Simulation summary

Task: estimate the r2SCAN+rVV10 result for CH₄ adsorbate on As–S-paired GaAs(100)-(2×2) (non-dissociative adsorption, θ = 0.78 nm⁻²).
Answer: shortest non-bonded adsorbate H to surface As distance 3.25 Å and largest change in carbon-hydrogen bond length on adsorption 0.003 Å